First-principles data

When the second transition state in the aqueous oxidation of the Si-C bond of Si(OH)F2-CH3 (a cluster model of a low-k organosilicate) by H2O2 with F⁻ (3 further explicit waters, etchant at 1 mol/L, its parts already together, multistep oxidation; at this point: C-O forms, Si-C breaks, O-O breaks and H transfer) is calculated with ωB97M-V/SMD//B3LYP-D4 (remark: probably too high, as this functional overestimates saddles with a long O-O bond), the Si-C Wiberg bond order (bond to the leaving group) is 0.52, the intrinsic atomic orbital charge on the central Si is 1.91 e and the intrinsic atomic orbital charge on the leaving C is -0.81 e.
When the first transition state in the aqueous oxidation of the Si-C bond of Si(OH)2F-CH2SiH3 (a cluster model of SiC or SiCO) by H2SO5 (3 further explicit waters, etchant at 1 mol/L, its parts already together, multistep oxidation; at this point: Si-O forms and H transfer) is calculated with ωB97M-V/SMD//B3LYP-D4, the Si-C Wiberg bond order (bond to the leaving group) is 0.77, the intrinsic atomic orbital charge on the central Si is 1.84 e, the intrinsic atomic orbital charge on the leaving C is -1.12 e and the Si-O Wiberg bond order (forming bond) is 0.31.